Within r²SCAN, O interstitial in amorphous In-Ga-Zn-O (In:Ga:Zn = 2:1:3) (average over sites) (remark: a learned potential made the glass; not checked against measurements; it may sooner change its charge at some sites; a lower hop is often missed; the sites that gave a value needn't be typical) is found to have a lowest single-hop barrier (charge -2, the spare oxide ion moves on) of 0.95 eV.
an O vacancy in amorphous Ga-Sn-Zn oxide (Ga:Sn:Zn = 1:2:4) (mean over sites) was studied in HSE (remark: a learned potential made the glass; not checked against measurements), where its minimum single-hop barrier for vacancy migration, q = +2 equals 0.65 eV.